DFT results

Al2Se5 in I4/m, -0.5% biaxial strain in the (001) plane by HISS => computed smallest direct gap 2.841 eV
silver zinc tin sulfide in I4̄2m, +1.5% biaxial strain in (001), no Poisson relaxation by GW (G₀W₀@r2SCAN) => computed smallest direct gap 1.307 eV
ScHAt₂ in P6₃/mmc by LDA (VWN) => computed smallest direct gap 1.966 eV
ordered BaSe₀.₅Te₀.₅ in P4/mmm by DFT-PBEsol => computed smallest direct gap 1.581 eV
lithium indium oxide in R3̄m by PBEsol+D3 => computed smallest direct gap 2.479 eV
Ba₃PCl₃ in Pm3̄m by SCAN0 => computed smallest direct gap 2.532 eV
ordered Mg₀.₂₅Zn₀.₇₅S₀.₇₅Se₀.₂₅ in R3m, in the unit cell of CdZn₃S₃Se by DD-RSH-CAM => computed smallest direct gap 3.748 eV
Ba₃STe₂ in I4/mmm by DFT (LDA) => computed smallest direct gap 1.689 eV
CdZn3Te4 in Pm, on the lattice of MgZn3Te4 by DFT-r2SCAN => computed smallest direct gap 1.535 eV
Ga₄GeAs₂Se in I4̄2m, in the unit cell of Ga₄GeSb₂Se by DFT-HSE06 => computed smallest direct gap 0.274 eV
MgZrN₂ in R3̄m, external pressure of 10 GPa by DFT-r2SCAN => computed smallest direct gap 2.399 eV
Ag₂CdSiSSe₃ in Cm, +2% biaxial strain in (001), no Poisson relaxation by TASK => computed smallest direct gap 1.708 eV